Simulation summary

[PBEsol] Co [P63/mmc], cleavage through a sheet of Mg on Co sites in the (0001) plane, 4.78 Mg per nm² or 1 per 4 primitive cells of the plane, neutral cell, cut between atomic planes 1.98 Å apart: cohesive stress at a rigid separation of 2.2 Å = 5.82 GPa